LiMgCl₂Br(001) surface (#11), 9.0 Å thick / rVV10 / surface energy: 0.35 J/m²